- GaAlB10N10As2 (P1): r2SCAN+D3(BJ) (remark: doubtful: the cells may differ in a second way, such as a distortion that only some of them made, so their differences needn't come from the stated change) alloy formation enthalpy from the Cm parent compounds AlB5N5As and GaB5N5As -6.402 meV atom⁻¹